Calculated properties

compound, symmetry, case, theory, remark, result
tetragonal strontium samarium aluminum oxide (SrSmAlO₄), I4mm, temperature: 300, HSE06 hybrid DFT, -, lattice thermal conductivity along c at 300 K by the Boltzmann equation in HSE06 4.72 W/(m K)
alpha-PbO2-type GeO2, Pbcn, (021) surface, r2SCAN meta-GGA, -, ionization potential 8.43 eV
Fe3Co4Ge2, P-3m1, (11-20) surface, r2SCAN meta-GGA, -, work function 4.75 eV
(101)-oriented orthorhombic ordered Au₂Se₂.₅S₀.₅ surface, Pmmn, -, r2SCAN meta-GGA, perhaps lowered by a distortion, surface energy 0.10 J/m2
rhombohedral Sr₃(BO₃)₂, R3̄c, -, r2SCAN meta-GGA, -, static dielectric constant 9.5
orthorhombic thorium tungsten nitride (Th₃WN₆), Cmc2₁, -, G0W0 with spin-orbit coupling, -, calculated band gap 3.31 eV
cubic TbPdCu₄ intermetallic, F4̄3m, -, anisotropic Eliashberg theory in PBEsol, -, superconducting temperature by anisotropic Eliashberg theory 0.0 K
tetragonal Pt₂CuAl intermetallic, P4/mmm, -, isotropic Eliashberg theory in r²SCAN, -, superconducting temperature by isotropic Eliashberg theory 0.0 K